DFT results

Cd2PCl (P3m1) | PET-OMat-S (machine-learned potential) | minimum optical phonon frequency ω_min at the Γ point (imaginary modes negative): 37.51 cm-1